isolated system of one neutral potassium atom and one neutral tungsten atom, lowest electronic state found, relative to the separate atoms; scalar-relativistic Hartree-Fock (remark: not checked against measurements; lacks spin-orbit coupling, which matters here); interaction energy (2.8 Å apart) 0.540 eV
isolated system of one neutral lithium atom and one neutral germanium atom, lowest electronic state found, relative to the separate atoms; scalar-relativistic PBE0 (remark: not checked against measurements); interaction energy (0.07 Å apart) 11630.9 eV; interaction energy (0.1 Å apart) 6806.9 eV; interaction energy (0.125 Å apart) 4741.9 eV; interaction energy (0.15 Å apart) 3447.7 eV; interaction energy (0.2 Å apart) 1966.4 eV; interaction energy (0.25 Å apart) 1209.6 eV
an isolated pair of neutral Mo and Au atoms, lowest electronic state found, relative to the separate atoms; scalar-relativistic PBE0 (remark: not checked against measurements); interaction energy (0.35 Å apart) 11047.0 eV; interaction energy (0.4 Å apart) 7590.6 eV; interaction energy (0.45 Å apart) 5288.5 eV; interaction energy (0.5 Å apart) 3759.2 eV; interaction energy (0.6 Å apart) 2049.8 eV; interaction energy (0.7 Å apart) 1190.0 eV
an isolated pair of neutral Ne and Xe atoms, lowest electronic state found, relative to the separate atoms; scalar-relativistic r2SCAN (remark: this method missed its lab check on noble gases' repulsion below 80 eV); interaction energy (0.2 Å apart) 9625.6 eV; interaction energy (0.25 Å apart) 5933.8 eV; interaction energy (0.3 Å apart) 3939.9 eV; interaction energy (0.35 Å apart) 2752.0 eV; interaction energy (0.4 Å apart) 1963.2 eV; interaction energy (0.45 Å apart) 1420.8 eV
isolated system of one neutral phosphorus atom and one neutral chromium atom, lowest electronic state found, relative to the separate atoms; scalar-relativistic MP2 (remark: not checked against measurements); interaction energy (2 Å apart) -1.221 eV
an isolated pair of neutral Cd and La atoms, lowest electronic state found, relative to the separate atoms; scalar-relativistic CCSD(T) (remark: not checked against measurements); interaction energy (3 Å apart) 0.023 eV
isolated system of one neutral oxygen atom and one neutral calcium atom, lowest electronic state found, relative to the separate atoms; scalar-relativistic LDA (remark: not checked against measurements); interaction energy (0.1 Å apart) 11701.6 eV; interaction energy (0.125 Å apart) 8204.6 eV; interaction energy (0.15 Å apart) 6038.5 eV; interaction energy (0.2 Å apart) 3542.0 eV; interaction energy (0.25 Å apart) 2218.7 eV; interaction energy (0.3 Å apart) 1468.6 eV
homonuclear pair of neutral osmium atoms in isolation, lowest electronic state found, relative to the separate atoms; scalar-relativistic PBE0 (remark: not checked against measurements); interaction energy (1 Å apart) 290.8 eV
an isolated pair of neutral Rb and La atoms, lowest electronic state found, relative to the separate atoms; scalar-relativistic Hartree-Fock (remark: not checked against measurements); interaction energy (2.4 Å apart) 3.738 eV; interaction energy (2.6 Å apart) 2.230 eV; interaction energy (2.8 Å apart) 1.369 eV; interaction energy (3 Å apart) 0.851 eV; interaction energy (3.25 Å apart) 0.461 eV
isolated system of one neutral strontium atom and one neutral yttrium atom, lowest electronic state found, relative to the separate atoms; scalar-relativistic ωB97M-V (remark: not checked against measurements); interaction energy (0.3 Å apart) 9317.0 eV; interaction energy (0.35 Å apart) 6212.8 eV; interaction energy (0.4 Å apart) 4348.0 eV; interaction energy (0.45 Å apart) 3183.8 eV; interaction energy (0.5 Å apart) 2294.6 eV; interaction energy (0.6 Å apart) 1244.0 eV
isolated system of one neutral argon atom and one neutral gallium atom, lowest electronic state found, relative to the separate atoms; scalar-relativistic Hartree-Fock (remark: not checked against measurements); interaction energy (1.1 Å apart) 64.28 eV; interaction energy (1.2 Å apart) 44.13 eV; interaction energy (1.3 Å apart) 30.31 eV; interaction energy (1.4 Å apart) 20.90 eV; interaction energy (1.5 Å apart) 14.54 eV; interaction energy (1.6 Å apart) 10.24 eV
isolated system of one neutral magnesium atom and one neutral cadmium atom, lowest electronic state found, relative to the separate atoms; scalar-relativistic Hartree-Fock (remark: not checked against measurements); interaction energy (1.1 Å apart) 67.51 eV; interaction energy (1.2 Å apart) 44.46 eV; interaction energy (1.3 Å apart) 30.07 eV; interaction energy (1.4 Å apart) 20.96 eV; interaction energy (1.5 Å apart) 15.02 eV; interaction energy (1.6 Å apart) 11.03 eV
an isolated pair of neutral Na and Cr atoms, lowest electronic state found, relative to the separate atoms; scalar-relativistic Hartree-Fock (remark: not checked against measurements); interaction energy (0.45 Å apart) 773.1 eV; interaction energy (0.5 Å apart) 559.3 eV; interaction energy (0.6 Å apart) 316.4 eV; interaction energy (0.7 Å apart) 197.8 eV; interaction energy (0.8 Å apart) 133.7 eV; interaction energy (0.9 Å apart) 91.39 eV
an isolated pair of neutral Ca and Fe atoms, lowest electronic state found, relative to the separate atoms; scalar-relativistic MP2 (remark: not checked against measurements); interaction energy (1.6 Å apart) 2.844 eV; interaction energy (2 Å apart) 0.567 eV; interaction energy (2.2 Å apart) 0.043 eV
isolated system of one neutral copper atom and one neutral cesium atom, lowest electronic state found, relative to the separate atoms; scalar-relativistic Hartree-Fock (remark: not checked against measurements); interaction energy (1.4 Å apart) 30.81 eV; interaction energy (1.5 Å apart) 21.09 eV; interaction energy (1.6 Å apart) 14.65 eV; interaction energy (1.8 Å apart) 7.426 eV; interaction energy (2 Å apart) 4.096 eV; interaction energy (2.2 Å apart) 2.399 eV
isolated system of one neutral cobalt atom and one neutral bromine atom, lowest electronic state found, relative to the separate atoms; scalar-relativistic CCSD(T) (remark: not checked against measurements); interaction energy (1.5 Å apart) 7.659 eV; interaction energy (1.6 Å apart) 3.523 eV; interaction energy (1.8 Å apart) -0.774 eV; interaction energy (2 Å apart) -2.195 eV
isolated system of one neutral beryllium atom and one neutral silicon atom, lowest electronic state found, relative to the separate atoms; scalar-relativistic PBE0 (remark: not checked against measurements); interaction energy (0.6 Å apart) 111.3 eV; interaction energy (0.7 Å apart) 68.81 eV; interaction energy (0.8 Å apart) 45.15 eV; interaction energy (0.9 Å apart) 31.08 eV; interaction energy (1 Å apart) 22.02 eV; interaction energy (1.1 Å apart) 15.77 eV
an isolated pair of neutral Sb and Pt atoms, lowest electronic state found, relative to the separate atoms; scalar-relativistic Hartree-Fock (remark: not checked against measurements); interaction energy (0.9 Å apart) 513.5 eV; interaction energy (1 Å apart) 327.2 eV; interaction energy (1.1 Å apart) 211.7 eV
isolated system of one neutral platinum atom and one neutral bismuth atom, lowest electronic state found, relative to the separate atoms; scalar-relativistic CCSD(T) (remark: not checked against measurements; lacks spin-orbit coupling, which matters here); interaction energy (1.2 Å apart) 166.8 eV; interaction energy (1.3 Å apart) 108.2 eV; interaction energy (1.4 Å apart) 69.36 eV; interaction energy (1.5 Å apart) 43.72 eV; interaction energy (1.6 Å apart) 26.57 eV; interaction energy (1.8 Å apart) 8.089 eV
isolated system of one neutral scandium atom and one neutral selenium atom, lowest electronic state found, relative to the separate atoms; scalar-relativistic r2SCAN (remark: not checked against measurements); interaction energy (2 Å apart) -3.796 eV
isolated system of one neutral manganese atom and one neutral krypton atom, lowest electronic state found, relative to the separate atoms; scalar-relativistic PBE0 (remark: not checked against measurements); interaction energy (2 Å apart) 2.978 eV; interaction energy (2.2 Å apart) 1.703 eV; interaction energy (2.4 Å apart) 1.042 eV; interaction energy (2.6 Å apart) 0.657 eV; interaction energy (2.8 Å apart) 0.412 eV; interaction energy (3 Å apart) 0.254 eV
isolated system of one neutral lithium atom and one neutral zinc atom, lowest electronic state found, relative to the separate atoms; scalar-relativistic PBE0 (remark: not checked against measurements); interaction energy (0.7 Å apart) 72.43 eV; interaction energy (0.8 Å apart) 44.65 eV; interaction energy (0.9 Å apart) 28.67 eV; interaction energy (1 Å apart) 19.26 eV; interaction energy (1.1 Å apart) 13.47 eV; interaction energy (1.2 Å apart) 9.700 eV
isolated system of one neutral magnesium atom and one neutral calcium atom, lowest electronic state found, relative to the separate atoms; scalar-relativistic CCSD(T) (remark: not checked against measurements; less sure, as one determinant describes the pair poorly); interaction energy (1.4 Å apart) 18.98 eV; interaction energy (1.5 Å apart) 14.21 eV; interaction energy (1.6 Å apart) 11.01 eV; interaction energy (1.8 Å apart) 7.209 eV; interaction energy (2.4 Å apart) 2.285 eV; interaction energy (2.6 Å apart) 1.383 eV
isolated system of one neutral nitrogen atom and one neutral cobalt atom, lowest electronic state found, relative to the separate atoms; scalar-relativistic PBE0 (remark: not checked against measurements); interaction energy (0.4 Å apart) 763.8 eV; interaction energy (0.45 Å apart) 547.0 eV; interaction energy (0.5 Å apart) 386.4 eV; interaction energy (0.6 Å apart) 193.8 eV; interaction energy (0.7 Å apart) 101.0 eV; interaction energy (0.8 Å apart) 54.58 eV